DFT results

[r²SCAN+rVV10 with HSE06 band edges] P63/mmc Zr(10-11) on F-43m VFeSb(110) (remark: this method failed a lab check: a barrier's change between two metals on one substrate): Ec − EF at the interface = 0.62 eV, EF − Ev at the interface = 0.82 eV
[r²SCAN with HSE06 band edges] Ti2N/Si(111) (remark: this method failed its lab check): Ec − EF at the interface = 0.41 eV, EF − Ev at the interface = 0.71 eV
[r²SCAN with hybrid band edges] GaN–amorphous Ta0.8Nb0.2O2.5 interface (remark: a learned potential made the glass; this method failed a lab check: barrier for electrons): ΔEc (Ta0.8Nb0.2O2.5 relative to GaN) = 1.157 eV
[r²SCAN+rVV10 with HSE06 band edges] tetragonal ZnSnSb2(110) with a cubic ErMg(110) overlayer (remark: this method failed a lab check: a barrier's change between two metals on one substrate; 4f levels left out): Ec − EF at the interface = 0.20 eV, EF − Ev at the interface = 0.16 eV
[r²SCAN+rVV10 with HSE06 band edges] hexagonal MoS2(0001) with a cubic LaTe(100) overlayer (remark: this method failed a lab check: a barrier's change between two metals on one substrate): Ec − EF at the interface = 0.45 eV, EF − Ev at the interface = 0.99 eV
[r²SCAN+rVV10 with HSE06 band edges] Pt(001) on Pb-ended PbTiO3(100) (tetragonal perovskite structure): Ec − EF at the interface = 1.65 eV
[r²SCAN with HSE06 band edges] RhSi/Si(100), with interfacial F (remark: this method failed its lab check): Ec − EF at the interface = 0.68 eV, EF − Ev at the interface = 0.44 eV
[r²SCAN+rVV10 with HSE06 band edges] tetragonal TmOI(001) with a cubic LuS(100) overlayer (remark: this method failed a lab check: a barrier's change between two metals on one substrate; 4f levels left out): Ec − EF at the interface = 0.11 eV, EF − Ev at the interface = 3.91 eV
[r²SCAN with HSE06 band edges] Ru2Si/GaN(10-10) (remark: this method failed its lab check): Ec − EF at the interface = 1.12 eV, EF − Ev at the interface = 2.03 eV
[r²SCAN+rVV10 with HSE06 band edges] Rh(110)/monolayer MoS2 junction (remark: this method failed a lab check: a barrier's change between two contacts, against spectra): Ec − EF at the interface = 0.833 eV, EF − Ev at the interface = 1.244 eV
[r²SCAN with HSE06 band edges] YS/BeTe(110) (remark: this method failed its lab check): Ec − EF at the interface = 1.75 eV, EF − Ev at the interface = 0.66 eV
[r²SCAN+rVV10 with HSE06 band edges] cubic SrS(100) with a tetragonal Nb5Se4(110) overlayer (remark: this method failed a lab check: a barrier's change between two metals on one substrate): Ec − EF at the interface = 1.11 eV, EF − Ev at the interface = 2.31 eV
[r²SCAN with HSE06 band edges] C49-TiSi2/Si(110) (remark: this method failed its lab check): Ec − EF at the interface = 0.43 eV, EF − Ev at the interface = 0.69 eV
[r²SCAN with hybrid band edges] GaN–amorphous La0.8Sc0.2O1.5 interface (remark: a learned potential made the glass; this method failed a lab check: barrier for electrons): ΔEc (La0.8Sc0.2O1.5 relative to GaN) = 2.052 eV
[r²SCAN+rVV10 with HSE06 band edges] cubic K2Se(111) with a tetragonal In(001) overlayer (remark: this method failed a lab check: a barrier's change between two metals on one substrate): Ec − EF at the interface = 0.59 eV, EF − Ev at the interface = 2.37 eV
[r²SCAN with HSE06 band edges] RhSn2/AlN(000-1) (remark: this method failed its lab check): Ec − EF at the interface = 3.22 eV, EF − Ev at the interface = 2.39 eV
[r²SCAN with HSE06 band edges] CaAg/4H-SiC(0001) (remark: this method failed its lab check): Ec − EF at the interface = 1.27 eV, EF − Ev at the interface = 1.87 eV
[r²SCAN with HSE06 band edges] MoSi2 on ZnSe(001) (remark: this method failed a lab check: a barrier's change between two contacts on one III–V crystal; this method failed a lab check: a barrier's change between two nitrides or other such compounds on Si or Ge): Ec − EF at the interface = 1.30 eV, EF − Ev at the interface = 0.99 eV
[r²SCAN with HSE06 band edges] CuZn/β-Ga2O3(010) (remark: this method failed its lab check): Ec − EF at the interface = 1.03 eV, EF − Ev at the interface = 3.16 eV
[r²SCAN+rVV10 with HSE06 band edges] tetragonal Si3Ge(112) [diamond structure (110)] with a hexagonal Hf(0001) overlayer (remark: this method failed a lab check: a barrier's change between two metals on one substrate): Ec − EF at the interface = 0.34 eV, EF − Ev at the interface = 0.49 eV
[r²SCAN with hybrid band edges] InP–amorphous Al0.6Si0.4O1.03N0.44 interface (remark: a learned potential made the glass; this method failed its lab check): ΔEc (Al0.6Si0.4O1.03N0.44 relative to InP) = 3.11 eV, ΔEv (hole barrier) = 1.859 eV
[r²SCAN+rVV10 with HSE06 band edges] cubic YN(100) with a tetragonal ZrH2(101) overlayer (remark: this method failed a lab check: a barrier's change between two metals on one substrate): Ec − EF at the interface = -0.27 eV, EF − Ev at the interface = 1.33 eV
[r²SCAN with HSE06 band edges] ScB12 on 6H-SiC(000-1) (remark: this method failed its lab check): Ec − EF at the interface = 1.70 eV, EF − Ev at the interface = 1.21 eV
[r²SCAN with HSE06 band edges] Zr2Rh/β-Ga2O3(001) (remark: this method failed its lab check): Ec − EF at the interface = -0.06 eV, EF − Ev at the interface = 4.25 eV
[r²SCAN with HSE06 band edges] Pd5B2/c-BN(001) (remark: this method failed its lab check): Ec − EF at the interface = 2.92 eV, EF − Ev at the interface = 2.86 eV
[r²SCAN+rVV10 with HSE06 band edges] orthorhombic BaCu4S3(010) with an orthorhombic LaRh(010) overlayer (remark: this method failed a lab check: a barrier's change between two metals on one substrate): Ec − EF at the interface = -0.10 eV, EF − Ev at the interface = 0.97 eV
[r²SCAN+rVV10 with HSE06 band edges] P6/mmm BaAg5(0001) on P-4m2 AlInP2(100) [zincblende (110)] (remark: this method failed a lab check: a barrier's change between two metals on one substrate): Ec − EF at the interface = 1.07 eV, EF − Ev at the interface = 1.12 eV
[r²SCAN with HSE06 band edges] HfZn2/ZnO(000-1) (remark: this method failed its lab check): Ec − EF at the interface = 0.07 eV, EF − Ev at the interface = 2.43 eV
[r²SCAN+rVV10 with HSE06 band edges] cubic SrTe(100) with a hexagonal Zr5Ge3(10-10) overlayer (remark: this method failed a lab check: a barrier's change between two metals on one substrate): Ec − EF at the interface = 0.23 eV, EF − Ev at the interface = 1.96 eV
[r²SCAN+rVV10 with HSE06 band edges] Pm-3m Pd3Sn(111) on P63mc AlN(11-20) (remark: this method failed a lab check: a barrier's change between two metals on one substrate): Ec − EF at the interface = 3.04 eV, EF − Ev at the interface = 2.60 eV
[r²SCAN+rVV10 with HSE06 band edges] orthorhombic GeS(100) with a tetragonal CuAl2(110) overlayer (remark: this method failed a lab check: a barrier's change between two metals on one substrate): Ec − EF at the interface = 0.77 eV, EF − Ev at the interface = 0.92 eV
[r²SCAN with HSE06 band edges] TaNi3/In2AsP(001) (remark: this method failed its lab check): Ec − EF at the interface = -0.10 eV, EF − Ev at the interface = 0.85 eV